r2SCAN+rVV10 run on bare α-quartz SiO2(0001), closed by siloxane bridges, band of the antisymmetric Si-O stretch of O bonded to Hf and two Si (the lower in wavenumber of 2 such; one mode per cell) at the reacting site after the step HfCl4 → HfCl3* + Cl*, 1.4 nm² cell (remark: such values missed their lab check in r2SCAN+rVV10; the product may have lower forms) finished: harmonic normal-mode frequency = 997 cm⁻¹
r2SCAN+rVV10 run on Si(001)-2×1 with all other surface sites capped by H, band of the umbrella of GeH3 bonded to Ge (mixed with the umbrella of GeH3 bonded to Si; one mode per cell) at the reacting site after the step Ge2H6(g) → GeH3* + GeH3* (at neighbouring atoms of two dimers in one row (bare Si and bare Ge)), 2.4 nm² cell (remark: the product may have lower forms) finished: harmonic normal-mode frequency = 762 cm⁻¹, ν̃_harm with H replaced by ²H = 547 cm⁻¹
PBEsol run on (0001) surface of β-Si3N4 bearing 6.0 NH2 and 6.0 NH per square nanometer, band of the twist of NH2 bonded to two Si (mixed with the Mo-N stretch of N bonded to Mo and Si; the higher in wavenumber of 2 such; one mode per cell) at the reacting site after the step N-H* + MoF6 → N-MoF5* + HF, 1.5 nm² cell (remark: such values missed their lab check in r2SCAN+rVV10; the product may have lower forms) finished: harmonic normal-mode frequency = 1128 cm⁻¹